Simulation summary

According to GGA-PBEsol, PtCu15 [P-6m2] has a K0 of 174 GPa.
At the BEEF-vdW level, BaSrHgGe [F-43m] shows a K0 of 29 GPa.
According to PET-OMAD-S (machine-learned potential), Pd5Al [Pmmn] has a K0 of 182 GPa.
According to PET-OMat-S (machine-learned potential), LiTiRhSn [F-43m] has a K0 of 129 GPa.
At the r²SCAN level, Mn3Ir13 [Amm2] (remark: not the ground state) shows a K0 of 297 GPa.
At the GGA-PBEsol level, Ti5Pb [Cmmm] shows a K0 of 114 GPa.
At the MACE-MPA-0 (machine-learned potential) level, LiHfCoGe [F-43m] shows a K0 of 160 GPa.
At the SOGGA level, ordered Mg0.5Cd0.5Se [I-42d] shows a K0 of 51 GPa.
According to MACE-MPA-0 (machine-learned potential), Hf2ZrNi4Si4 [Immm] has a K0 of 172 GPa.
At the HSE level, PuSn3 [Pm-3m] (remark: not the ground state) shows a K0 of 65 GPa.
According to EAM (force field), Co5Pt4 [I4/mmm] has a K0 of 221 GPa.
At the r²SCAN level, MnNi3Te2Se2 [Cmm2] shows a K0 of 57 GPa.